{"formula": "La3 Sn7", "sg": "#65", "case": "(001) surface, outermost layer 5 Sn, subsurface La3Sn2", "xc": "r²SCAN", "work function [eV]": 4.54}
{"formula": "Br2 Cu3 O4 Sr2", "sg": "#139", "case": "(001) surface, outermost layer a half-occupied layer of Br, subsurface Sr", "xc": "r²SCAN", "work function [eV]": 5.43}
{"formula": "Al1 Co2 Si1", "sg": "#225", "case": "(111) surface, outermost layer Co, subsurface Si", "xc": "r²SCAN", "work function [eV]": 4.05}
{"formula": "Au1 Ga1 Mg1", "sg": "#189", "case": "(11-20) surface, outermost layer a half-occupied layer of Ga, subsurface 2 Mg", "xc": "r²SCAN", "work function [eV]": 3.51}
{"formula": "Th3P4-type La3Se4", "case": "(110) surface, outermost layer a half-occupied layer of La, subsurface Se", "xc": "r2SCAN+rVV10", "work function [eV]": 2.57}
{"formula": "Ni2 P2 Sc1", "sg": "#139", "case": "(001) surface, outermost layer a half-occupied layer of Sc, subsurface P", "xc": "r²SCAN", "work function [eV]": 3.28}
{"formula": "L12 ZrAl3", "sg": "#221", "case": "(110) surface, outermost layer ZrAl, subsurface 2 Al", "lab value": "ZrAl3 (phase not stated): work function = 3.31 eV (1400 K, approximate)", "xc": "r²SCAN", "work function [eV]": 3.92}
{"formula": "Ag2 Na1", "sg": "#227", "case": "(100) surface, outermost layer Na, subsurface 2 Ag", "xc": "r²SCAN", "work function [eV]": 2.82}
{"formula": "Ca1 In2 Y3", "sg": "#51", "case": "(100) surface, outermost layer Y2In2, subsurface CaY", "xc": "r²SCAN", "work function [eV]": 3.66}
{"formula": "TiMnIrGe", "sg": "F-43m", "case": "(100) surface, ending in half a plane of MnIr over TiGe", "xc": "r²SCAN", "work function [eV]": 3.80}
{"formula": "Pd2 Sc1 Zn2", "sg": "#12", "case": "(001) surface, outermost layer Zn, subsurface Pd", "xc": "r²SCAN", "work function [eV]": 4.67}
{"formula": "As2 Sc3 Te1", "sg": "#194", "case": "(10-11) surface, outermost layer Te (out of AsTe), subsurface Sc (out of 3 Sc), Sc, As (out of AsTe) and As", "xc": "r²SCAN", "work function [eV]": 4.15}
{"formula": "Fe1 Ti1", "sg": "#221", "case": "(111) surface, outermost layer Ti, subsurface Fe", "xc": "r²SCAN", "work function [eV]": 3.26}
{"formula": "Ca3Ga3Ge3O14", "sg": "P321", "case": "(10-11) surface, ending in Ca over O", "xc": "r²SCAN", "work function [eV]": 4.43}
{"formula": "Ni2 Sn1 Zr2", "sg": "#127", "case": "(110) surface, outermost layer 2 Sn, subsurface Zr", "xc": "r²SCAN", "work function [eV]": 4.65}
{"formula": "B2 C1 Rh2 Tb1", "sg": "#139", "case": "(001) surface, outermost layer TbC, subsurface B", "xc": "r²SCAN", "work function [eV]": 3.71}